DFT results

r2SCAN run on CuF2O3W(0 1 0) slab (space group No. 11), a half-occupied layer of Cu termination above OF, from the bulk band edges finished: electron affinity χ = 6.52 eV
r²SCAN+U run on Sr2FeO3F (space group P4/nmm), (101) surface, ending in half a plane of Fe2O2 over OF finished: E − E_VBM of occupied surface states = 0.15 eV, empty surface state depth below EC = 0.38 eV, azimuthally averaged tensile surface stress = 1.7 N/m
r2SCAN run on face-centered cubic Al, isolated Ru impurity (remark: it replaces Al) finished: ΔH_sol (elemental solute reference) = -1.73 eV, ΔH_sol at saturation = 0.69 eV, solute relaxation volume = -7.5 Å³ per solute atom, strongest solute–vacancy binding energy among neighboring sites = -0.09 eV
r²SCAN with HSE06 band edges run on B10O21Pb6 (space group No. 2), substitutional Cl impurity at the O site, on the 2i (0.45, 0.78, 0.47) site (remark: further charges may be stable) finished: (0/+1) thermodynamic transition level above the valence band edge = 3.16 eV, (0/+1) thermodynamic transition level below the conduction band edge = 1.20 eV
r²SCAN+U run on CaF5Mn(1 0 -2) slab (space group No. 15), F termination above CaMnF3 finished: m_loc of the uppermost Mn sites = 3.21 μ_B
HSE06 run on hexagonal La2O3 (space group No. 164), H–N defect pair (H_{i}–N_{O}) finished: metastable (+3/+4) thermodynamic transition level above the valence band edge = 1.46 eV, metastable (+3/+4) thermodynamic transition level below the conduction band edge = 3.85 eV, metastable (0/+1) thermodynamic transition level above the valence band edge = 1.08 eV, metastable (0/+1) thermodynamic transition level below the conduction band edge = 4.22 eV, metastable (-1/0) thermodynamic transition level above the valence band edge = 4.96 eV, metastable (-1/0) thermodynamic transition level below the conduction band edge = 0.35 eV
HSE06 run on 4H-CSi (space group No. 186), P–Cl defect pair (P_{C}–Cl_{C}) finished: binding energy Eb (positive means attraction) for Fermi energy at mid-gap = -1.06 eV, binding energy Eb (positive means attraction) for Fermi energy at the conduction band edge = 0.19 eV, binding energy Eb (positive means attraction) for neutral defects = 0.48 eV
r²SCAN+rVV10 run on LaSeCl (space group Pnma), (001) surface, ending in Se over La, from the bulk band edges finished: electron affinity χ = 3.72 eV
r²SCAN+rVV10 with HSE06 band edges run on AgInGeTe4 (space group I-4), Sb on Ge's site (remark: further charges may be stable) finished: ZPL (h⁺ capture at q = 0) = 0.75 eV, lattice relaxation energy for hole capture by the 0 charge state = 0.15 eV, mean phonon energy Eph for capture of a hole by the 0 charge state = 14 meV, S (Huang–Rhys, lower bound) for h⁺ capture at q = 0 = 10.6, ΔEb (classical, nonradiative hole capture, q = 0) = 0.61 eV, peak photon energy emitted if hole capture by the 0 charge state is radiative = 0.60 eV
r2SCAN run on α-CV2(0 1 0) slab, CV2 termination above CV2 finished: work function Φ = 3.56 eV
r²SCAN+rVV10 run on In2Se4Sn(1 0 0) slab (space group No. 12), a half-occupied layer of Sn termination above Se finished: azimuthally averaged tensile surface stress = 0.3 N/m
r²SCAN with HSE06 band edges run on GaPS3Se (space group No. 1), substitutional Mg impurity at the Ga site (remark: further charges may be stable) finished: number of unpaired electrons (q = 0) = 1, number of unpaired electrons (q = -1) = 0.00